Computed values

At the PET-OMat-S (machine-learned potential) level, BiCuCoSn (P3m1) shows a VRH shear modulus G of 34.92 GPa, a Hill-averaged Young's modulus of 91.63 GPa, a C11 of 122.8 GPa, a C12 of 69.67 GPa, a C13 of 53.95 GPa and a C33 of 130.3 GPa.